DFT results

Formula	Symmetry	Case	Functional	Remark	Result
gas-phase reaction Ta(NEtMe)5 + H2O → Ta(NEtMe)4(OH) + HNEtMe	-	-	transition-state theory on ωB97M(2)//PBE0-D3(BJ)	not checked against measurements; the reactants first form a complex; the barrier from the reactants' complex may be much higher	log10 of the pseudo-first-order rate coefficient (s⁻¹) at 200 °C under 100 Pa of the co-reactant 2.1; log10 of the pseudo-first-order rate coefficient (s⁻¹) at 300 °C under 100 Pa of the co-reactant 2.0; log10 of the pseudo-first-order rate coefficient (s⁻¹) at 400 °C under 100 Pa of the co-reactant 2.0
(111) surface of germanium with every outermost atom terminated by a single hydrogen atom	-	etch step (*Ge)GeHCl2 + HF(g) → *GeH + GeHCl2F(g) (HF breaking the last Ge-Ge back bond), in-plane cell area of 1.25 nm²	rev-vdW-DF2//r2SCAN+rVV10	not checked against measurements	E_ads of the reactant (negative if bound) -0.26 eV; ΔE (separated reactants → separated products) 0.31 eV; final-state energy relative to the separated reactants (products still adsorbed) 0.09 eV; desorption energy E_des of the volatile product 0.21 eV
amorphous In-Ga-Zn oxide (In:Ga:Zn = 2:1:1)	-	O atom (bonded to 2 In, 1 Ga and 1 Zn at 1.88 to 2.21 Å), defect-free, quenched sample 4	HSE06 on r2SCAN geometries	such values missed their lab check; a learned potential made the glass	¹⁷O quadrupolar coupling constant C_Q 3.21 MHz
GaEt3 adsorbed on Si0.5Ge0.5(100)-(2×1), with one Cl on each dimer atom	-	coverage 0.82 per nm², intact	r2SCAN+rVV10	one random arrangement of the alloy; at best metastable, as a reacted form is lower in r2SCAN+rVV10	adsorbate net charge from Bader analysis -0.01 e; adsorption-induced vacuum level shift 0.10 eV
added oxygen atom in amorphous Ta36Si14N50	-	mean over cells, most stable site half filled in equilibrium with ideal triplet O2 gas	r²SCAN	not checked against measurements; the glass itself settled at a site, which makes this unsure; a cell of the glass isn't fully settled; a learned potential made the glass	log₁₀ P (gas pressure P in bar) at 25 °C -131.7; log₁₀ P (gas pressure P in bar) at 100 °C -103.3; log₁₀ P (gas pressure P in bar) at 400 °C -53.0
silicon (111) surface terminated with one CH3 group per outermost atom	-	band of the antisymmetric C-H stretch of CH3 bonded to Si (18 modes per cell), simulation cell of 1.2 nm²	r2SCAN+rVV10	-	ν̃_harm of the band's lowest-wavenumber component 3108 1/cm; position of the band's highest-lying mode in the harmonic approximation 3113 1/cm
Ru(0001) slab with adsorbed atomic I	-	-	rev-vdW-DF2	-	d_min(I–Ru), adsorbate I to surface Ru 2.72 Å
low-density a-InGaZnO4 model with ρ = 4.75 g·cm⁻³	-	O atom (bonded to 1 Ga and 2 Zn; 3.02 Å from the defect) at an O vacancy holding one H (charge -1; as H on metal; the missing O was bonded to 2 In and 1 Zn; nearest metals Zn at 1.8 Å, In at 2.3 Å, In at 2.3 Å, Ga at 3.2 Å and Ga at 3.7 Å)	LAK on r2SCAN geometries	such values missed their lab check; a learned potential made the glass; metals trap two of the electrons, and in HSE06 such forms are almost never as stable as charge +1	¹⁷O quadrupolar coupling constant C_Q 5.25 MHz
gas-phase reaction SiH3(OSiMe3) → SiH3 + OSiMe3	-	-	PBE0-D3(BJ)	-	Si-O bond distance to the departing ligand in the reactant complex 1.627 Å; total WMBO to the leaving ligand 0.80; relaxed bond stiffness (inverse compliance) of the bond being cleaved 489 N/m; net Bader charge on the leaving group in the reactant -0.83 e; vertical bond dissociation energy, electronic energy only 527 kJ mol⁻¹
amorphous SiO2 with 4.1 OH per nm²	-	WF6 adsorbed on a full inhibitor layer of (dimethylamino)trimethylsilane (bound by SiMe3(NMe2) + H* → SiC3H9* + C2H7N; 2.8 per nm²), less one molecule per cell,, 1.45 nm² cell, gas at 10 Pa	transition-state theory on HSE06-D3(BJ)//r2SCAN+rVV10	not checked against measurements; one patch of a glass that a learned potential made; the slab has a lower form; with estimated vibrations	log10(equilibrium coverage) of the molecularly adsorbed species at 400 °C, as a fraction of sites and with reactions neglected -9.0
bare Cu(110) slab	-	reaction Hf(NMe2)4 → Hf(NMe2)3* + NMe2* (Hf(NMe2)4 = tetrakis(dimethylamido)hafnium) at a full inhibitor layer of butanethiol (bound by BuSH → C4H9S* + ½ H2; 5.6 per nm²), less one molecule per cell,, supercell area of 1.08 nm²	rev-vdW-DF2//r2SCAN+rVV10	not checked against measurements; a surface atom is drawn up, over an unknown barrier; from a constrained structure, not a true saddle; the inhibitors move aside, over an unknown barrier	TS energy relative to separated reactants 3.00 eV; activation barrier relative to the adsorbed state 3.66 eV
I⁻ formation from gaseous SrI2 by electron-induced ion-pair dissociation, leaving SrI⁺	-	-	B2GP-PLYP-D3(BJ)//ωB97X-D3(BJ)	not checked against measurements	thermochemical threshold at 0 K 6.27 eV
monoclinic (P21/c) HfO2 with N on 3.12% of the anion sites and F on 3.12% of the anion sites	-	Hf32O60N2F2 supercell, cell shape and volume relaxed to zero stress	r2SCAN+rVV10	-	crystallographic density 10.159 g/cm3; ω_eff of the polar phonons 348 1/cm
trisilylamine adsorbed on bare Co(0001)	-	non-dissociative adsorption, θ = 1.19 nm⁻²	vdW-DF2	at best metastable, as a reacted form is lower in r2SCAN+rVV10	d_min(Si_ads-Co_surf) 2.38 Å
PtSi (platinum silicide)	Pnma	randomly placed Pt atoms on Si sites, 12% of Si sites, equivalent to 6.0 per 100 total lattice sites	PBEsol	the perfect host distorts too; a cell changed shape, which a film might not allow	closest Si···Si contact 2.66 Å; smallest separation between any silicon atom and its nearest platinum neighbour 2.28 Å; closest Pt···Pt contact 2.56 Å
gas-phase reaction Si(NMe2)3(OSiH3) → Si(NMe2)2(OSiH3) + NMe2	-	-	a collision-limit estimate on r2SCAN-D4//PBE0-D3(BJ)	not checked against measurements	log10 of the upper-bound first-order rate constant (s⁻¹) in the high-pressure limit at 200 °C -21.6; log10 of the upper-bound first-order rate constant (s⁻¹) in the high-pressure limit at 300 °C -14.3; log10 of the upper-bound first-order rate constant (s⁻¹) in the high-pressure limit at 400 °C -9.2
AlH2(hfac) adsorbed on Rh(111)	-	hfac: hexafluoroacetylacetonate	RPBE//rev-vdW-DF2	the same calculation in rev-vdW-DF2 missed its lab check; some starts fell apart, so it may be short-lived	adsorbate binding energy (negative = attractive) -0.79 eV; ΔE_f (vs. Al(s), H2O(g), CH4(g), HF(g), H2(g)) 9.72 eV
O vacancy near the interface of SiO2 on 4H-SiC, polar (0001)/(000-1) faces	-	interface 2 between 4H-SiC (C face, (000-1)) and amorphous SiO2, 5.3 Å into the SiO2, 2 Si nearest neighbours	HSE06	one site in one model; this method missed its lab check	effective U for charge state +1 -1.29 eV
the gas-phase reaction SiCl2(OH)2 → SiCl2(OH) + OH	-	-	r2SCAN-D4//PBE0-D3(BJ)	not checked against measurements	bond-breaking enthalpy at 298 K 527.6 kJ mol⁻¹
fluorinated wurtzite ZnO(10-10), with 11.9 F per nm²	-	ligand transfer F* + Hacac → acac* + HF, which hands acac to a top Zn atom (originally bonded to 4 F and 1 O), 1.34 nm² cell	ωB97M-V//r2SCAN+rVV10	r2SCAN+rVV10 missed its lab check on barriers; a higher saddle may lie on the way; the surface is metastable, as it has a lower form	E_a from the adsorbed state 0.58 eV; TS energy relative to separated reactants -0.65 eV; activation energy of the reverse reaction, measured from the adsorbed products 0.04 eV; highest overall barrier between any state and a later state, with the desorption step counted 0.68 eV
copper interstitial in amorphous GeSe	-	charge state -1, averaged over the lowest-energy site in each cell	r²SCAN	a learned potential made the glass	Bader partial charge of copper 0.32 e; N↑ − N↓ 0 μB
the gas-phase reaction TiCp2Me2 + H2O → TiCp2Me(OH) + CH4	-	-	CCSD(T)//PBE0-D3(BJ)	not checked against measurements; the barrier from the reactants' complex may be much higher	enthalpy of activation, ΔH‡, at T = 298 K for a single step, with separated reactants as the zero of enthalpy 79.2 kJ mol⁻¹
Al3Sc (scandium trialuminide)	Pm-3m	Mo atom occupying an Al lattice site (Mo_Al)	RPBE	not checked against measurements	defect formation energy relative to the lowest-energy Mo site at the Al-rich limit where a native defect becomes spontaneous 1.40 eV; defect formation energy relative to the lowest-energy Mo site at the Sc-rich limit where a native defect becomes spontaneous 0.00 eV; E_f − E_f,min for Mo sites at mid-range chemical potentials 0.00 eV
amorphous In-Ga-O with In:Ga = 1:2	-	Ga atom (bonded to 4 O; to 5 O without the defect; 2.31 Å from the defect) at an O vacancy holding two H (charge 0; as two H on metals; the missing O was bonded to 4 Ga; nearest metals Ga at 1.6 Å, Ga at 2.1 Å, Ga at 2.3 Å, Ga at 2.3 Å and Ga at 3.2 Å)	r²SCAN	not checked against measurements; a learned potential made the glass; with the core hole its sign may differ	initial-state contribution to the Ga 1s binding energy shift from the average over Ga atoms in the defect-free film -0.06 eV; initial-state contribution to the Ga 1s binding energy shift, referenced to the same atom with no defect present 0.23 eV
Sc/Ta co-substituted Pca2₁ HfO2 (Sc on 3.12% of cation sites, Ta on 3.12% of cation sites)	-	zero stress, one Hf30ScTaO64 special quasirandom structure (SQS)	r2SCAN+rVV10	-	effective coordination number around Sc 6.7; average bond length of Sc 2.159 Å; effective coordination number around Hf 6.8; average bond length of Hf 2.131 Å; effective coordination number around Ta 6.6; average bond length of Ta 2.045 Å
gas-phase dissociation SiH(vinyl)⁺ → Si(vinyl) + H⁺	-	-	ωB97M-V//ωB97X-D3(BJ)	not checked against measurements	ΔE_diss(0 K) 8.46 eV
Si3N4/GaN(1-100)	-	model's 47 Si atoms bonded to four N in the amorphous Si3N4 in a stack	PBEsol on HSE06 geometries	atoms' shifts narrowly missed their lab check; one small model of the interface; the frozen core made Si's shifts 12% too large in test molecules	avg. initial-state Si 2p CLS vs. mean BE in the a-Si3N4 interior -0.13 eV; lower end of the range of initial-state Si 2p binding energy shifts from the average line inside the amorphous Si3N4 -1.04 eV; max. initial-state Si 2p BE shift (vs. mean BE inside the a-Si3N4) 0.59 eV
reaction of adsorbed MoO2Br2 with adsorbed Si to form adsorbed MoO2Br and adsorbed SiBr on the Si-terminated (112) surface of MoSi2 in the tetragonal structure	-	-	harmonic transition-state theory on optB88-vdW//rev-vdW-DF2	the same calculation in rev-vdW-DF2 missed its lab check on barriers	log10(k_f/s⁻¹) at 200 °C, per site at unit coverages 2.4; log10(k_f/s⁻¹) at 300 °C, per site at unit coverages 4.1; log10(k_f/s⁻¹) at 400 °C, per site at unit coverages 5.3
H_i defect in amorphous In-Ga-Zn oxide, cation ratio In:Ga:Zn = 1:1:2	-	sample #2 (162 atoms), Fermi level at the CBM, relative to ½H2	HSE06	a learned potential made the glass; not checked against measurements; includes a lasting rearrangement of the glass	defect formation energy at the lowest-energy site (q = -1, OH beside two trapped electrons) -0.56 eV
process TaF(OH)(g) + e⁻ → Ta(OH)(g) + F⁺(g) + 2e⁻	-	-	CCSD(T)//ωB97X-D3(BJ)	not checked against measurements; a ground state's spin is unsure; spin-contaminated	thermochemical threshold at 0 K 23.93 eV
gas-phase reaction CdEt2 → CdHEt + C2H4	-	-	ωB97M-V//PBE0-D3(BJ)	not checked against measurements	enthalpy of reaction at 298 K 86.7 kJ mol⁻¹; Gibbs free energy of reaction at 298 K and 1 bar 45 kJ mol⁻¹; Gibbs free energy of reaction at 500 K and 1 bar 15 kJ mol⁻¹; Gibbs free energy of reaction at 700 K and 1 bar -15 kJ mol⁻¹
a-Si3N4 with 4.3 NH2/nm² and 4.3 NH/nm²	-	inhibitor layer of 1,2-ethanedithiol (bound by ethanedithiol + NH2* → C2H5S2* + NH3), supercell area of 1.16 nm²	optB88-vdW//r2SCAN+rVV10	r2SCAN+rVV10 missed its lab check on layers' densities and losses; one patch of a glass that a learned potential made; the slab has a lower form; this layer may not form	full-layer coverage, until sites run out or further molecules gain over 0.6 eV less than the first 3.4 molecules per nm²